| compound | space group | system | theory | remark | integrated spin magnetization in the atom's Voronoi volume [electrons] |
|---|---|---|---|---|---|
| β-Si3N4 | P63/m | interstitial Ir, charge -2, spin 1/2, about C3h symmetry, nucleus: Si with 4 N at 1.78 to 1.86 Å and 1 Ir at 2.45 Å, 2.45 Å from the atom with the most spin, mean of 3 alike | PBEsol on HSE06 geometries | this charge is never the stable one | 0.034 |